r2SCAN run on CrNi [P4/mmm] finished: resistivity times mean free path along worst axis = 12.5 ×10⁻¹⁶ Ω m², spin polarisation of current = 3 %
r2SCAN run on CaScMg [P4/nmm] finished: resistivity times mean free path along worst axis = 227 ×10⁻¹⁶ Ω m²
r2SCAN run on Y₆Ge₂Se₃S [C2/m] finished: resistivity times mean free path along worst axis = 26.6 ×10⁻¹⁶ Ω m²
r2SCAN run on LaSc₄In₅ [P4/mmm] finished: resistivity times mean free path along worst axis = 73.2 ×10⁻¹⁶ Ω m²